First-principles data

crystal; symmetry; system; functional; remark; formation energy from the elements [eV per atom]; measured
Ge2 Mg1 S1 Se2; P-3m1; -; PET-MAD-S 1.6 (machine-learned potential); -; -0.57; -
C7H4I2Se; P21/m; -; LDA; doubtful: it includes the strain energy of another functional's geometry; 0.21; -
Cu1 Ni1 Ru4; P3m1; -; PBEsol; -; 0.15; -
Au1 Ba1 Sn1; P-6m2; -; PBEsol; -; -0.72; -
Ag2 Al1 Pd4 Zn1; P4/mmm; -; rMS-RPBEl; -; -0.50; -
Ca1 Pb2 Se3; I4/mmm; -; LDA; -; -1.12; -
Ni1 S3 Sr1; P63/mmc; -; r²SCAN; -; -1.01; -
Ca1 S1 Se1 Zn1; P63mc; -; MACE-MPA-0 (machine-learned potential); -; -1.26; -
Ba1 Cd2 K2 Te4; C2/m; -; r²SCAN; -; -1.16; -
zirconium monosulfide; F-43m; -; PET-OMat-S (machine-learned potential); -; -0.97; -
H4 Rb2 Zn1; I4/mmm; -; BEEF-vdW; -; -0.07; -
CrPt5As; P4/mmm; -; r²SCAN; doubtful: it includes the strain energy of another functional's geometry; -0.30; -
LuMn2Ge2; I4/mmm; -; SCAN+rVV10; doubtful: it includes the strain energy of another functional's geometry; -0.50; -
Cr3 Ge2 Mo3; R32; -; LDA; doubtful: it includes the strain energy of another functional's geometry; -0.15; -
Zr4TiC4; I4/m; -; RPA@r2SCAN; -; -0.89; -
Rb2TlCl5; I4mm; -; AM05; -; -1.31; -
S3 Se5 Sn2 V2; P3m1; FM state; rev-vdW-DF2; -; -0.53; -
mercury dichloride; P-3m1; -; r2SCAN+D3(BJ); -; -0.77; HgCl2 (Pnma): formation enthalpy -53.3 kcal/mol (298 K)
La2 Mn1 O4; I4/mmm; -; r²SCAN; -; -3.16; -
Ba2 O4 Tc1; I4/mmm; -; MACE-MPA-0 (machine-learned potential); -; -2.33; -
Al4SiO4; Cmc21; -; SevenNet-l3i5 (machine-learned potential); -; -2.03; -
chromium gallium carbide MAX phase; P63/mmc; -; SCAN; doubtful: it includes the strain energy of another functional's geometry; -0.02; -
Si2 W1 Zn1; I-4m2; -; PBEsol; -; 0.19; -
Ag2 Cu1 O4 P1; P1; -; HSE06; -; -1.24; -
ZrOsCoGa; F-43m; -; HSE06; doubtful: it includes the strain energy of another functional's geometry; -0.41; -
Co10 Cu1 Pd1; Cm; -; PBEsol; -; 0.06; -
Cd1 Mg2 Te4 Zn1; Pmm2; -; r²SCAN; -; -0.80; -
C6 Si2 V3 W1; P3m1; P3m1 configuration, 8% heteroatomic pairs; r²SCAN; doubtful: it includes the strain energy of another functional's geometry; 0.05; -
Cs1 Fr1 H2 Pt1; P4/nmm; -; HSE06; -; -0.33; -
Au1 Pt2 Sn4; R-3m; -; PBEsol; -; -0.45; -
BaCaBiBr; R-3m; -; r²SCAN; -; -1.71; -
cubic PbHfO3; Pm-3m; -; PBEsol; doubtful: two programs disagree under PBEsol; -2.63; -